Relaxed structures from a DFT study of interstitial H at the (011) twin boundary in monoclinic HfO2

They can include metastable forms and reference structures, such as a clean host or a free molecule. Learned potentials proposed many of the starting structures, and made any amorphous part.

A periodic cell (HHf80O160, charge -1), relaxed in r2SCAN:
241
Lattice="-3.3708 10.3634 -10.4455 3.3708 10.3634 10.4455 14.469 0 5.2227" pbc="T T T"
Hf -2.345 10.444 -9.058
O -1.582 11.097 -7.143
O 3.551 11.096 -7.116
Hf 0.139 10.018 -6.863
Hf 5.277 10.015 -6.84
O -1.036 8.515 -6.141
O -1.024 13.678 -6.141
O 0.791 11.486 -5.439
O 5.903 11.488 -5.426
O 1.277 8.977 -5.212
O 6.41 8.973 -5.208
O 1.287 14.153 -5.208
H 9.866 9.919 -4.827
O 3.102 6.788 -4.507
O 8.225 11.939 -4.489
O 3.1 11.96 -4.505
Hf -0.293 7.86 -4.241
Hf 4.826 7.867 -4.231
Hf -0.286 13.037 -4.237
Hf 4.829 13.034 -4.231
Hf 1.932 5.276 -3.797
Hf 1.921 10.449 -3.801
Hf 7.033 10.441 -3.763
Hf 1.933 15.626 -3.798
O 3.637 9.373 -3.523
O 3.664 14.547 -3.53
O 8.547 9.165 -3.313
O 0.357 6.392 -2.822
O 5.481 6.394 -2.828
O 0.347 11.567 -2.822
O 5.461 11.566 -2.81
O 10.559 11.569 -2.825
O 0.36 16.742 -2.826
O 0.86 3.733 -2.595
O 0.846 8.9 -2.595
O 5.909 8.902 -2.57
O 11.051 8.947 -2.62
O 0.854 14.075 -2.596
O 5.971 14.077 -2.593
O 2.675 5.926 -1.896
O 7.794 5.946 -1.907
O 2.653 11.098 -1.896
O 7.782 11.125 -1.887
O 2.683 16.246 -1.909
Hf 4.41 4.85 -1.624
Hf 4.373 10.021 -1.607
Hf 9.479 9.999 -1.606
Hf 4.397 15.194 -1.62
Hf 1.534 2.26 -1.201
Hf 1.492 7.428 -1.185
Hf 6.612 7.441 -1.177
Hf 11.704 7.438 -1.208
Hf 1.49 12.612 -1.182
Hf 6.6 12.612 -1.173
Hf 11.718 12.593 -1.196
Hf 1.513 17.782 -1.207
O 3.25 3.343 -0.906
O 3.208 8.513 -0.897
O 3.224 13.678 -0.909
O 8.325 13.696 -0.899
O 8.291 8.548 -0.807
O 0.015 1.221 -0.231
O 5.041 6.321 -0.211
O 10.143 6.321 -0.211
O 5.031 11.49 -0.199
O 10.144 11.488 -0.203
O -0.055 16.661 -0.22
O 5.057 16.662 -0.21
O 0.424 3.827 0.013
O 5.551 3.807 0.018
O 0.417 8.983 0.021
O 5.519 8.983 0.035
O 10.639 8.975 0.014
O 0.418 14.156 0.02
O 5.527 14.156 0.026
O 10.643 14.152 0.01
O 0.639 19.274 -0.031
O 2.265 1.601 0.72
O 2.232 6.784 0.72
O 7.349 6.769 0.728
O 12.456 6.78 0.701
O 2.232 11.959 0.721
O 7.345 11.957 0.727
O 12.46 11.952 0.708
O 2.278 17.109 0.696
O 7.356 17.145 0.72
Hf 3.963 2.68 0.994
Hf 9.085 2.682 0.994
Hf 3.957 7.862 1.001
Hf 9.065 7.863 1.016
Hf 3.949 13.048 1.001
Hf 9.071 13.037 0.993
Hf 3.959 18.226 0.98
Hf 1.063 5.273 1.429
Hf 6.178 5.267 1.434
Hf 11.292 5.274 1.428
Hf 1.06 10.454 1.433
Hf 6.168 10.452 1.441
Hf 11.282 10.45 1.427
Hf 6.175 15.635 1.43
Hf 11.293 15.618 1.42
Hf 1.044 15.666 1.416
O 2.792 4.2 1.702
O 7.904 4.188 1.71
O 13.016 4.196 1.708
O 2.782 9.373 1.713
O 7.885 9.366 1.739
O 13.004 9.366 1.704
O 2.773 14.549 1.709
O 7.894 14.549 1.704
O 13.021 14.551 1.685
O 2.788 19.737 1.688
O 4.613 1.207 2.403
O 4.604 6.387 2.405
O 9.719 6.379 2.413
O 4.598 11.572 2.413
O 9.71 11.561 2.407
O 9.712 16.743 2.395
O 4.606 16.755 2.401
O 5.098 3.717 2.633
O 10.215 3.714 2.633
O 5.09 8.899 2.639
O 10.208 8.897 2.634
O 5.093 14.084 2.634
O 10.203 14.066 2.62
O 5.1 19.267 2.626
O 10.212 19.256 2.627
O 1.797 5.913 3.341
O 6.913 5.91 3.341
O 12.031 5.922 3.331
O 1.795 11.099 3.34
O 6.906 11.098 3.346
O 12.022 11.094 3.327
O 11.986 16.197 3.331
O 1.798 16.295 3.322
O 6.912 16.279 3.331
Hf 3.522 4.832 3.608
Hf 8.64 4.829 3.608
Hf 13.753 4.837 3.608
Hf 3.521 10.018 3.615
Hf 8.632 10.018 3.617
Hf 13.747 10.018 3.604
Hf 3.513 15.203 3.598
Hf 8.635 15.194 3.602
Hf 13.753 15.203 3.608
Hf 5.74 2.238 4.037
Hf 5.735 7.424 4.048
Hf 10.852 7.425 4.046
Hf 10.854 12.61 4.041
Hf 5.736 17.794 4.035
Hf 10.854 17.757 4.016
Hf 10.852 2.234 4.051
Hf 5.735 12.613 4.051
O 12.653 18.691 4.151
O 7.466 3.317 4.313
O 12.575 3.321 4.315
O 2.35 8.505 4.323
O 7.465 8.498 4.322
O 12.573 8.51 4.32
O 2.35 13.692 4.321
O 7.463 13.688 4.317
O 12.588 13.67 4.308
O 7.462 18.874 4.312
O 4.168 6.305 5.016
O 9.283 6.305 5.02
O 14.389 6.323 5.013
O 4.162 11.492 5.023
O 9.281 11.494 5.021
O 14.391 11.488 5.017
O 4.163 16.675 5.011
O 9.264 16.666 5.01
O 9.776 3.792 5.245
O 4.661 8.98 5.24
O 9.776 8.98 5.244
O 4.659 14.165 5.243
O 9.779 14.163 5.236
O 11.592 6.782 5.946
O 11.592 11.966 5.944
O 11.599 17.141 5.896
O 6.475 6.784 5.95
O 6.471 11.976 5.954
Hf 13.285 18.363 6.13
Hf 13.324 2.676 6.209
Hf 3.082 7.88 6.24
Hf 8.2 7.863 6.222
Hf 13.317 7.863 6.22
Hf 3.092 13.041 6.228
Hf 8.203 13.048 6.219
Hf 13.317 13.048 6.217
Hf 10.431 15.658 6.635
Hf 10.418 5.267 6.654
Hf 5.292 10.447 6.665
Hf 10.421 10.455 6.654
O 12.144 4.188 6.925
O 7.043 9.387 6.916
O 12.148 9.379 6.928
O 7.031 14.563 6.924
O 12.145 14.563 6.919
O 8.849 6.386 7.628
O 13.96 6.388 7.627
O 3.744 11.58 7.635
O 8.856 11.577 7.628
O 13.961 11.576 7.628
O 13.965 16.8 7.61
O 14.455 3.714 7.846
O 4.239 8.898 7.838
O 9.344 14.089 7.849
O 9.352 8.9 7.85
O 14.454 8.9 7.857
O 14.449 14.093 7.854
O 11.159 5.915 8.552
O 6.06 11.092 8.556
O 11.162 11.102 8.556
Hf 12.88 4.83 8.825
Hf 7.779 10.016 8.826
Hf 12.885 10.023 8.834
Hf 12.885 15.224 8.814
Hf 9.985 7.426 9.264
Hf 15.097 7.427 9.271
Hf 9.991 12.621 9.263
Hf 15.094 12.62 9.267
O 6.657 8.461 9.497
O 11.714 8.505 9.535
O 11.715 13.706 9.536
O 13.524 6.305 10.233
O 8.425 11.496 10.238
O 13.528 11.496 10.24
O 8.924 8.983 10.466
O 14.021 8.984 10.466
O 14.022 14.173 10.463
O 15.822 6.791 11.184
O 10.732 11.969 11.164
O 15.826 11.983 11.181
Hf 12.45 7.862 11.437
Hf 14.684 10.446 11.889
Hf 9.555 10.455 11.873
O 11.279 9.374 12.147
O 16.4 9.4 12.151
O 13.096 11.57 12.856
O 15.387 11.07 13.815
Hf 17.12 10.015 14.158

A periodic cell (HHf80O160, charge -1), relaxed in r2SCAN:
241
Lattice="-3.3708 10.3634 -10.4455 3.3708 10.3634 10.4455 14.469 0 5.2227" pbc="T T T"
O -1.832 10.766 -9.108
O 0.476 10.28 -8.174
Hf -1.103 11.397 -7.2
Hf 1.114 8.807 -6.762
O 2.847 9.875 -6.495
O -0.457 7.685 -5.786
O -0.469 12.865 -5.788
O 0.038 10.357 -5.563
O 5.155 10.357 -5.564
O 1.85 8.172 -4.853
O 1.83 13.349 -4.853
Hf 3.582 9.241 -4.588
Hf 8.693 9.241 -4.588
Hf 0.691 6.645 -4.161
Hf 5.791 11.831 -4.15
Hf 0.67 11.824 -4.149
O 2.422 5.579 -3.891
O 2.411 10.764 -3.887
O 7.529 10.769 -3.891
O -0.884 7.761 -3.182
O 4.221 7.767 -3.176
O 9.331 7.768 -3.174
O -0.902 12.949 -3.177
O 4.216 12.95 -3.172
O 9.332 12.959 -3.18
O -0.379 5.087 -2.967
O -0.398 10.271 -2.953
O 4.721 10.277 -2.956
O 9.835 10.277 -2.957
O -0.399 15.455 -2.953
O 4.706 15.448 -2.939
O 1.417 7.275 -2.245
O 6.526 7.282 -2.244
O 11.638 7.285 -2.24
O 1.406 12.462 -2.239
O 6.524 12.463 -2.24
O 11.634 12.468 -2.243
O 1.392 17.639 -2.232
Hf 3.152 6.21 -1.977
Hf 8.257 6.214 -1.976
Hf 3.143 11.395 -1.978
Hf 8.26 11.399 -1.983
Hf 3.119 16.581 -1.956
Hf 0.247 3.621 -1.539
Hf 0.257 8.796 -1.55
Hf 5.353 8.804 -1.543
Hf 10.468 8.806 -1.541
Hf 0.24 13.989 -1.543
Hf 5.357 13.973 -1.526
Hf 10.466 13.995 -1.545
O 1.982 4.69 -1.277
O 7.092 4.693 -1.268
O 1.984 9.865 -1.281
O 7.089 9.874 -1.281
O 12.2 9.876 -1.271
O 1.97 15.053 -1.268
O 7.08 15.068 -1.283
O 3.786 2.505 -0.563
O 3.784 7.682 -0.564
O 8.898 7.684 -0.563
O 3.778 12.864 -0.557
O 8.891 12.873 -0.57
O 3.773 18.051 -0.548
O 4.291 5.177 -0.342
O 9.399 5.178 -0.336
O 4.286 10.357 -0.342
O 9.396 10.364 -0.348
O 4.279 15.542 -0.335
O 9.39 15.546 -0.345
O 0.976 2.992 0.369
O 6.094 2.988 0.37
O 0.969 8.179 0.367
O 6.092 8.168 0.365
O 11.202 8.169 0.371
O 0.983 13.369 0.37
O 6.091 13.351 0.37
O 11.202 13.355 0.36
O 0.971 18.539 0.374
O 6.09 18.533 0.372
Hf 2.711 4.061 0.633
Hf 7.823 4.06 0.64
Hf 2.713 9.239 0.634
Hf 7.817 9.242 0.618
Hf 12.935 9.237 0.633
Hf 2.718 14.427 0.642
Hf 7.823 14.426 0.63
Hf 12.935 14.424 0.629
Hf 2.704 19.605 0.64
Hf 4.922 1.469 1.075
Hf 4.924 6.648 1.075
Hf 10.038 6.646 1.074
Hf 4.918 11.827 1.074
Hf 10.035 11.841 1.059
Hf 4.92 17.014 1.077
Hf 10.033 17.012 1.073
O 1.545 5.587 1.332
O 6.662 5.583 1.348
O 11.773 5.578 1.334
O 1.552 10.768 1.338
O 6.658 10.762 1.336
O 11.761 10.755 1.342
O 1.544 15.949 1.338
O 6.653 15.943 1.338
O 11.764 15.941 1.337
O 3.347 2.589 2.046
O 3.355 7.771 2.048
O 8.47 7.779 2.048
O 8.459 12.951 2.044
O 8.463 2.59 2.051
O 3.351 12.952 2.053
O 3.347 18.134 2.054
O 8.458 18.131 2.051
O 3.853 5.097 2.267
O 8.971 5.104 2.278
O 3.857 10.276 2.273
O 8.97 10.281 2.256
O 3.849 15.46 2.274
O 8.96 15.457 2.269
O 5.653 2.104 2.982
O 10.769 2.105 2.985
O 5.668 7.289 2.984
O 10.783 7.296 2.992
O 5.656 12.459 2.984
O 10.768 12.469 2.97
O 5.654 17.645 2.985
O 10.765 17.645 2.981
Hf 7.385 1.031 3.247
Hf 2.278 6.216 3.245
Hf 12.528 6.203 3.218
Hf 2.284 11.394 3.249
Hf 7.386 11.399 3.241
Hf 12.498 11.403 3.238
Hf 2.273 16.58 3.246
Hf 7.388 16.576 3.246
Hf 12.5 16.579 3.246
Hf 7.389 6.21 3.255
Hf 9.589 8.834 3.627
Hf 4.474 3.623 3.679
Hf 9.597 3.624 3.687
Hf 4.49 8.803 3.688
Hf 4.49 13.987 3.684
Hf 9.601 13.985 3.683
Hf 9.599 19.168 3.684
O 6.208 4.691 3.949
O 11.329 4.707 3.948
O 6.226 15.049 3.947
O 11.331 20.238 3.949
O 6.239 9.868 3.952
O 11.336 9.887 3.986
O 11.33 15.055 3.951
O 8.021 2.497 4.662
O 13.135 2.511 4.66
O 2.913 7.688 4.66
O 8.094 7.686 4.684
O 13.12 7.689 4.661
O 8.033 12.85 4.661
O 2.915 12.867 4.662
O 13.144 12.871 4.658
O 8.027 18.045 4.661
O 13.134 18.051 4.662
O 3.409 5.179 4.881
O 8.509 5.159 4.89
O 13.647 5.184 4.87
O 8.572 10.327 4.885
O 3.42 10.36 4.884
O 13.685 10.381 4.879
O 3.417 15.54 4.876
O 8.53 15.533 4.882
O 13.636 15.542 4.883
H 11.063 7.294 5.334
O 10.325 3.002 5.6
O 10.47 8.033 5.563
O 5.229 8.164 5.592
O 10.345 13.329 5.587
O 5.222 13.351 5.593
O 10.332 18.533 5.593
Hf 12.063 4.066 5.85
Hf 6.924 4.036 5.853
Hf 6.952 9.245 5.86
Hf 12.187 9.335 5.88
Hf 6.956 14.416 5.858
Hf 12.065 14.42 5.858
Hf 14.274 1.471 6.295
Hf 4.047 6.65 6.296
Hf 14.28 6.65 6.298
Hf 4.053 11.83 6.297
Hf 9.166 11.823 6.299
Hf 14.306 11.866 6.304
Hf 9.165 17.01 6.294
Hf 14.276 17.013 6.296
Hf 9.043 6.571 6.363
O 10.883 5.617 6.53
O 5.785 5.582 6.565
O 10.884 10.709 6.581
O 5.786 10.763 6.56
O 10.894 15.937 6.563
O 2.466 7.769 7.273
O 7.544 7.771 7.292
O 12.702 7.802 7.269
O 2.476 12.947 7.272
O 7.594 12.944 7.271
O 12.702 12.95 7.277
O 13.19 5.106 7.482
O 2.974 10.278 7.495
O 8.085 10.272 7.498
O 13.23 10.305 7.504
O 8.094 15.454 7.493
O 13.203 15.46 7.496
O 9.877 7.292 8.19
O 15.01 7.284 8.203
O 4.783 12.463 8.206
O 9.903 12.464 8.199
O 15.023 12.479 8.206
Hf 11.623 6.228 8.464
Hf 6.514 11.396 8.473
Hf 11.63 11.399 8.484
Hf 3.608 8.808 8.909
Hf 8.72 8.81 8.92
Hf 13.849 8.803 8.918
Hf 8.731 13.986 8.907
Hf 13.841 13.991 8.911
O 15.569 4.698 9.167
O 5.347 9.872 9.171
O 10.456 9.88 9.183
O 15.579 9.877 9.173
O 15.575 15.059 9.173
O 12.259 7.688 9.883
O 12.267 12.869 9.888
O 7.649 10.361 10.11
O 12.766 10.362 10.107
O 14.575 8.17 10.813
O 14.577 13.352 10.816
Hf 11.194 9.24 11.085
Hf 16.312 9.241 11.082
Hf 16.314 14.415 11.074
Hf 13.408 11.832 11.523
O 10.023 10.761 11.787
O 15.137 10.76 11.786
O 12.332 10.278 12.717
Hf 15.87 11.397 13.693
O 17.007 10.364 15.326

A periodic cell (HHf80O160, charge -1), relaxed in r2SCAN:
241
Lattice="-3.3708 10.3634 -10.4455 3.3708 10.3634 10.4455 14.469 0 5.2227" pbc="T T T"
Hf -2.477 10.585 -8.908
O -0.797 9.466 -8.624
O -1.804 11.183 -6.979
O 3.298 11.052 -6.859
Hf -0.031 10.141 -6.721
Hf 5.096 10.116 -6.721
O -1.202 8.604 -6.019
O 3.964 8.556 -6.036
O -1.208 13.815 -6.038
O 0.627 6.434 -5.331
O 0.613 11.62 -5.32
O 5.738 11.615 -5.332
O 1.122 9.101 -5.101
O 6.238 9.101 -5.1
O 1.109 14.302 -5.117
O 2.93 6.909 -4.39
O 2.921 12.122 -4.411
O 8.043 12.096 -4.406
Hf -0.452 7.984 -4.13
Hf 4.658 7.977 -4.125
Hf -0.44 13.169 -4.147
Hf 4.638 13.167 -4.149
Hf 1.768 5.395 -3.69
Hf 1.771 10.602 -3.722
Hf 6.872 10.584 -3.697
Hf 1.76 15.763 -3.71
O 3.499 9.513 -3.443
O 8.595 9.503 -3.425
O 3.496 14.704 -3.441
O 0.194 6.511 -2.72
O 5.308 6.51 -2.715
O 0.192 11.702 -2.722
O 5.3 11.706 -2.726
O 10.397 11.705 -2.725
O 0.193 16.886 -2.725
O 0.691 3.845 -2.489
O 0.684 9.027 -2.498
O 5.797 9.027 -2.493
O 10.893 9.02 -2.495
O 0.69 14.214 -2.505
O 5.794 14.218 -2.499
O 2.505 6.037 -1.786
O 7.626 6.055 -1.805
O 2.503 11.228 -1.806
O 7.607 11.227 -1.795
O 2.503 16.414 -1.804
Hf 4.232 4.951 -1.509
Hf 4.224 10.149 -1.53
Hf 9.336 10.148 -1.524
Hf 4.227 15.341 -1.527
Hf 1.343 2.376 -1.064
Hf 1.33 7.554 -1.09
Hf 6.441 7.552 -1.085
Hf 11.554 7.553 -1.085
Hf 1.332 12.739 -1.097
Hf 6.437 12.744 -1.093
Hf 11.542 12.738 -1.086
Hf 1.34 17.924 -1.08
O 3.063 3.456 -0.784
O 3.055 8.635 -0.823
O 8.162 8.637 -0.811
O 3.057 13.822 -0.823
O 8.16 13.824 -0.816
O 4.866 6.436 -0.105
O 9.98 6.436 -0.112
O 4.868 11.622 -0.116
O 9.97 11.622 -0.11
O 4.872 16.815 -0.113
O 0.24 3.929 0.115
O 5.392 3.928 0.12
O 0.249 9.109 0.113
O 5.362 9.11 0.114
O 10.473 9.108 0.113
O 0.255 14.293 0.105
O 5.361 14.298 0.112
O 10.466 14.299 0.113
O 0.246 19.477 0.117
O 2.065 1.731 0.83
O 2.061 6.922 0.815
O 7.178 6.91 0.816
O 12.287 6.905 0.825
O 2.071 12.094 0.804
O 7.174 12.101 0.813
O 12.279 12.109 0.825
O 2.08 17.27 0.808
O 7.177 17.286 0.822
Hf 3.827 2.802 1.131
Hf 8.917 2.799 1.058
Hf 3.789 7.995 1.089
Hf 8.903 7.989 1.087
Hf 3.793 13.176 1.084
Hf 8.901 13.177 1.086
Hf 3.808 18.388 1.102
Hf 0.889 5.402 1.524
Hf 5.998 5.398 1.531
Hf 11.121 5.392 1.526
Hf 0.896 10.585 1.517
Hf 6.005 10.585 1.521
Hf 11.122 10.585 1.519
Hf 0.903 15.77 1.517
Hf 6.005 15.77 1.523
Hf 11.118 15.77 1.521
O 2.588 4.322 1.798
O 7.726 4.298 1.784
O 12.851 4.319 1.8
O 2.62 9.506 1.798
O 7.73 9.504 1.795
O 12.847 9.506 1.791
O 2.62 14.681 1.797
O 7.73 14.688 1.796
O 12.85 14.697 1.787
H 6.083 2.28 2.121
O 4.212 1.269 2.549
O 9.541 1.332 2.503
O 4.428 6.55 2.505
O 9.546 6.514 2.496
O 4.436 11.704 2.497
O 9.546 11.702 2.497
O 4.435 16.878 2.498
O 9.542 16.885 2.505
O 10.048 3.846 2.721
O 4.837 3.944 2.749
O 4.933 9.046 2.728
O 10.038 9.027 2.721
O 4.931 14.21 2.724
O 10.041 14.216 2.72
O 4.908 19.383 2.737
O 10.058 19.388 2.731
O 6.747 6.044 3.425
O 11.856 6.039 3.427
O 1.602 6.065 3.423
O 1.645 11.235 3.414
O 6.748 11.232 3.421
O 11.856 11.22 3.419
O 1.629 16.4 3.426
O 6.733 16.392 3.433
O 11.858 16.409 3.423
Hf 3.318 4.982 3.719
Hf 8.47 4.955 3.689
Hf 13.582 4.96 3.703
Hf 8.469 10.147 3.695
Hf 13.587 10.146 3.693
Hf 3.36 10.15 3.702
Hf 3.363 15.334 3.7
Hf 8.468 15.332 3.699
Hf 13.587 15.335 3.689
Hf 5.572 2.374 4.028
Hf 10.674 2.373 4.135
Hf 5.569 7.559 4.132
Hf 10.682 7.551 4.132
Hf 5.574 12.74 4.136
Hf 10.69 12.74 4.124
Hf 5.568 17.924 4.133
Hf 10.686 17.917 4.138
O 7.304 3.429 4.37
O 12.4 3.455 4.411
O 2.178 8.648 4.414
O 7.291 8.644 4.41
O 12.409 8.632 4.4
O 2.2 13.82 4.414
O 7.3 13.816 4.413
O 12.416 13.82 4.394
O 12.409 19.001 4.41
O 14.222 1.262 5.114
O 9.106 6.436 5.107
O 14.223 6.439 5.107
O 3.993 6.455 5.113
O 4.007 11.622 5.113
O 9.114 11.619 5.106
O 14.231 11.621 5.101
O 9.119 16.788 5.121
O 14.229 16.806 5.107
O 9.596 3.929 5.33
O 4.495 9.114 5.34
O 9.603 9.101 5.328
O 4.506 14.289 5.34
O 9.611 14.283 5.333
O 6.306 6.918 6.032
O 11.418 6.909 6.031
O 6.318 12.088 6.036
O 11.437 12.088 6.002
O 11.427 17.271 6.036
Hf 13.138 2.813 6.313
Hf 2.921 7.998 6.315
Hf 8.029 7.996 6.313
Hf 13.144 7.989 6.306
Hf 2.932 13.171 6.319
Hf 8.039 13.172 6.313
Hf 13.153 13.175 6.299
Hf 13.147 18.357 6.311
Hf 10.237 5.404 6.746
Hf 10.256 10.585 6.724
Hf 10.251 15.759 6.748
Hf 5.146 10.582 6.759
O 11.96 4.327 7.022
O 6.865 9.501 7.039
O 11.973 9.491 7.013
O 6.861 14.673 7.033
O 11.977 14.68 7.013
O 8.671 6.531 7.722
O 13.771 6.529 7.723
O 3.575 11.698 7.729
O 8.683 11.697 7.726
O 13.803 11.704 7.705
O 13.795 16.878 7.714
O 14.268 3.854 7.949
O 9.178 14.21 7.943
O 14.29 14.211 7.939
O 4.06 9.033 7.953
O 9.178 9.043 7.951
O 14.281 9.042 7.951
O 11.03 11.269 8.548
O 10.977 6.064 8.65
O 5.889 11.237 8.659
Hf 12.701 4.979 8.923
Hf 7.617 10.16 8.948
Hf 12.709 10.162 8.918
Hf 12.722 15.334 8.913
Hf 9.843 12.722 9.346
Hf 14.948 12.743 9.348
Hf 9.807 7.582 9.372
Hf 14.911 7.572 9.365
O 6.425 8.653 9.641
O 11.528 8.667 9.647
O 11.54 13.847 9.626
O 13.348 6.448 10.337
O 13.413 11.624 10.311
O 8.271 11.669 10.36
O 13.841 9.116 10.568
O 8.728 9.158 10.576
O 13.861 14.288 10.551
O 10.775 11.888 11.054
O 15.662 6.922 11.262
O 15.684 12.094 11.264
Hf 12.261 8.017 11.551
Hf 14.496 10.589 11.972
Hf 9.407 10.722 12.055
O 16.22 9.51 12.248
O 11.094 9.5 12.288
O 15.231 11.232 13.874
Hf 16.957 10.153 14.151

A periodic cell (HHf80O160, charge -1), relaxed in r2SCAN:
241
Lattice="-3.3708 10.3634 -10.4455 3.3708 10.3634 10.4455 14.469 0 5.2227" pbc="T T T"
Hf -2.489 10.578 -8.932
O -0.746 9.513 -8.654
O -1.742 11.233 -7.026
O 3.313 11.064 -6.872
Hf 5.283 9.98 -6.823
Hf -0.035 10.146 -6.749
H 3.002 10.293 -6.344
O -1.205 8.638 -6.044
O 3.809 8.73 -5.96
O -1.187 13.817 -6.041
O 0.602 6.443 -5.329
O 0.606 11.627 -5.336
O 5.761 11.592 -5.331
O 1.084 9.127 -5.101
O 6.278 9.084 -5.077
O 1.124 14.283 -5.116
O 2.911 6.922 -4.386
O 2.909 12.105 -4.402
O 8.068 12.088 -4.418
Hf 4.665 13.138 -4.153
Hf -0.468 7.993 -4.134
Hf 4.644 8.004 -4.14
Hf -0.468 13.17 -4.129
Hf 1.752 5.403 -3.694
Hf 1.742 10.585 -3.675
Hf 6.862 10.592 -3.709
Hf 1.768 15.769 -3.691
O 3.5 14.687 -3.455
O 3.462 9.509 -3.396
O 8.594 9.508 -3.423
O 0.181 6.528 -2.719
O 5.29 6.526 -2.714
O 0.169 11.706 -2.716
O 5.277 11.698 -2.716
O 10.417 11.704 -2.727
O 0.193 16.889 -2.724
O 0.683 3.86 -2.496
O 0.668 9.034 -2.492
O 5.777 9.035 -2.496
O 10.907 9.036 -2.505
O 0.685 14.217 -2.505
O 5.8 14.204 -2.507
O 2.487 6.038 -1.784
O 7.599 6.045 -1.791
O 2.477 11.228 -1.778
O 7.606 11.235 -1.801
O 2.505 16.406 -1.801
Hf 4.221 4.971 -1.523
Hf 9.329 10.149 -1.533
Hf 4.213 10.153 -1.517
Hf 4.232 15.33 -1.535
Hf 1.326 2.376 -1.093
Hf 1.319 7.56 -1.087
Hf 6.427 7.564 -1.092
Hf 11.536 7.561 -1.099
Hf 6.437 12.742 -1.087
Hf 11.546 12.742 -1.092
Hf 1.316 12.755 -1.083
Hf 1.321 17.926 -1.091
O 3.059 3.447 -0.817
O 3.044 8.632 -0.811
O 8.155 8.639 -0.816
O 3.052 13.82 -0.825
O 8.16 13.824 -0.811
O 4.86 6.442 -0.108
O 9.966 6.443 -0.115
O 4.861 11.629 -0.108
O 9.976 11.621 -0.117
O 4.871 16.806 -0.118
O 0.252 3.93 0.108
O 5.359 3.932 0.121
O 0.24 9.113 0.107
O 5.353 9.116 0.112
O 10.465 9.112 0.108
O 0.239 14.296 0.112
O 5.359 14.299 0.107
O 10.472 14.284 0.107
O 0.256 19.47 0.107
O 2.072 1.729 0.815
O 2.052 6.923 0.821
O 7.162 6.929 0.822
O 12.273 6.922 0.81
O 2.053 12.116 0.821
O 7.174 12.094 0.813
O 12.282 12.095 0.814
O 2.061 17.283 0.813
O 7.181 17.281 0.824
Hf 3.788 2.811 1.087
Hf 8.91 2.808 1.098
Hf 3.782 7.998 1.089
Hf 8.895 7.994 1.086
Hf 3.785 13.185 1.085
Hf 8.901 13.176 1.091
Hf 3.784 18.348 1.083
Hf 8.935 18.348 1.144
Hf 0.881 5.403 1.518
Hf 6.004 5.408 1.524
Hf 11.112 5.402 1.519
Hf 0.885 10.589 1.519
Hf 5.999 10.588 1.523
Hf 11.106 10.582 1.521
Hf 0.878 15.773 1.519
Hf 6.009 15.775 1.524
Hf 11.128 15.777 1.51
O 2.614 4.329 1.786
O 7.738 4.348 1.784
O 12.847 4.338 1.787
O 2.62 9.522 1.783
O 7.725 9.509 1.795
O 12.831 9.507 1.798
O 2.613 14.703 1.784
O 7.714 14.675 1.801
O 12.849 14.682 1.791
O 9.546 1.349 2.503
O 4.486 1.356 2.51
O 4.426 6.529 2.501
O 9.533 6.518 2.5
O 4.43 11.709 2.496
O 9.533 11.688 2.496
O 9.555 16.793 2.477
O 4.427 16.888 2.493
O 10.326 19.408 2.596
O 4.913 3.87 2.727
O 10.037 3.854 2.722
O 4.925 9.034 2.72
O 10.033 9.026 2.721
O 4.921 14.218 2.72
O 10.035 14.185 2.718
O 4.941 19.404 2.722
O 1.616 6.041 3.419
O 6.727 6.025 3.442
O 11.848 6.05 3.422
O 1.623 11.223 3.422
O 6.735 11.223 3.429
O 11.843 11.225 3.425
O 1.62 16.417 3.42
O 6.741 16.42 3.431
O 11.847 16.4 3.411
Hf 3.332 4.986 3.692
Hf 8.464 4.962 3.693
Hf 13.574 4.967 3.696
Hf 8.462 10.15 3.699
Hf 3.352 10.155 3.695
Hf 13.568 10.151 3.704
Hf 3.35 15.342 3.69
Hf 8.469 15.336 3.697
Hf 13.556 15.344 3.693
Hf 10.675 2.359 4.13
Hf 5.565 7.561 4.136
Hf 10.674 7.555 4.134
Hf 5.568 12.747 4.133
Hf 10.673 12.74 4.134
Hf 10.604 17.94 4.099
Hf 5.51 2.444 4.165
Hf 5.559 17.916 4.154
O 7.303 3.386 4.349
O 12.404 3.463 4.405
O 2.199 8.623 4.38
O 7.299 8.624 4.399
O 12.397 8.638 4.41
O 2.189 13.829 4.386
O 7.293 13.815 4.408
O 12.404 13.811 4.407
O 12.398 19.021 4.404
O 14.233 1.256 5.104
O 4.003 6.429 5.111
O 9.105 6.437 5.106
O 14.215 6.44 5.11
O 3.999 11.625 5.103
O 9.103 11.621 5.112
O 14.217 11.623 5.111
O 9.054 16.792 5.133
O 14.222 16.805 5.106
O 9.586 3.927 5.325
O 4.501 9.112 5.325
O 9.602 9.113 5.335
O 4.495 14.3 5.329
O 9.604 14.291 5.335
O 6.302 6.925 6.044
O 11.412 6.911 6.036
O 6.302 12.103 6.04
O 11.414 12.092 6.043
O 11.404 17.264 6.027
Hf 13.142 2.809 6.3
Hf 2.92 8.005 6.306
Hf 8.034 7.99 6.311
Hf 13.138 7.995 6.309
Hf 2.923 13.183 6.301
Hf 8.027 13.178 6.311
Hf 13.136 13.178 6.312
Hf 13.11 18.36 6.281
Hf 10.243 5.392 6.742
Hf 5.127 10.586 6.743
Hf 10.236 15.778 6.74
Hf 10.241 10.585 6.753
O 11.971 4.321 7.019
O 6.866 9.514 7.007
O 11.962 9.501 7.026
O 6.856 14.694 7.02
O 11.96 14.683 7.024
O 8.678 6.514 7.716
O 13.78 6.523 7.717
O 3.582 11.724 7.716
O 8.672 11.703 7.722
O 13.784 11.706 7.717
O 13.773 16.887 7.717
O 14.283 3.852 7.944
O 4.084 9.032 7.945
O 9.167 9.025 7.946
O 14.281 9.034 7.922
O 14.277 14.223 7.941
O 9.162 14.208 7.955
O 10.986 6.041 8.646
O 5.875 11.226 8.648
O 10.971 11.227 8.669
Hf 12.714 4.968 8.925
Hf 7.592 10.147 8.91
Hf 12.707 10.141 8.929
Hf 12.698 15.331 8.919
Hf 14.929 12.75 9.348
Hf 9.835 7.557 9.365
Hf 14.917 7.575 9.354
Hf 9.809 12.747 9.368
O 6.431 8.63 9.625
O 11.528 8.649 9.648
O 11.531 13.812 9.639
O 13.365 6.438 10.327
O 8.241 11.613 10.331
O 13.347 11.637 10.32
O 13.864 9.117 10.503
O 8.739 9.108 10.552
O 13.847 14.3 10.551
O 15.679 6.926 11.244
O 15.684 12.132 11.227
O 10.526 12.116 11.329
Hf 9.369 10.545 11.928
Hf 14.498 10.607 11.937
O 11.133 9.545 12.235
O 16.297 9.573 12.188
O 15.245 11.253 13.848
Hf 16.942 10.142 14.127
